Calculated properties

Calculations on WSMoO9 (space group P2/m) with revTPSS (remark: doubtful) yield a near-Fermi-level density of states (DOS, window half-width ≈ 0.4 eV) of 0.143 states/eV per atom.

Calculations on TaMo3S8 (space group P-6m2, #187) (+3% isotropic strain within the (0001) plane) with DFT-r2SCAN yield a near-Fermi-level density of states (DOS, window half-width ≈ 0.4 eV) of 0.178 states/eV per atom.

Calculations on Pt4Bi7Sb (space group R3, #146) (-0.8% isotropic strain within the (0001) plane) with DFT-PBEsol yield a near-Fermi-level density of states (DOS, window half-width ≈ 0.4 eV) of 0.341 states/eV per atom, a strain energy Es of 1.060 meV per atom and a ⟨σ∥⟩ (tension positive) of -0.969 GPa.

With DFT-PBEsol, we obtain for WMoGeSi3 (space group Pm, #6) (+2% biaxial (001) strain at constant perpendicular cell length) a near-Fermi-level density of states (DOS, window half-width ≈ 0.4 eV) of 0.158 states/eV per atom, a strain energy Es of 16.72 meV per atom and a ⟨σ∥⟩ (tension positive) of 9.484 GPa.